Calculated properties

crystal  space group  method  result  experiment
Ho2O2Se  P-3m1  DFT (r2SCAN)  valence-band separation E_v1 − E_v2 0.00 eV  -
Ca3Y2ScSe6  C2/m  DFT (r2SCAN)  EFG V_zz (Y) -0.26 ×10²¹ V/m²; asymmetry parameter of the electric field gradient at Y 0.18; EFG V_zz (Sc) -0.34 ×10²¹ V/m²; asymmetry parameter of the electric field gradient at Sc 0.20; Sc NQCC (absolute value) 1.83 MHz; highest-frequency Sc NQR line 0.390 MHz  -
Au5GeBi2  Cm  DFT (r2SCAN)  lightness (L*) 85; a* -1; color parameter b* 2; C* value in CIELAB color space 3  -
B2 FeRh  -  DFT (r2SCAN)  saturation magnetization 1.92 T; spin polarization at the Fermi level -82 %  saturation moment per atom = 1.85 μB (CsCl-type, polycrystal, 52.0 at.% Rh; high-temperature ferromagnetic phase, extrapolated to 0 K, magnetization)